DFT (r2SCAN) run on LaAgGa2Al (space group I-4m2) finished: density of states within about 0.2 eV of the Fermi level = 0.245 states/eV per atom
v2-sregTM run on Fe4PtNi3 (space group C2/m) finished: density of states within about 0.2 eV of the Fermi level = 0.583 states/eV per atom, spin polarisation near the Fermi level = -46.58 %, largest spin moment on one atom = 2.740 μB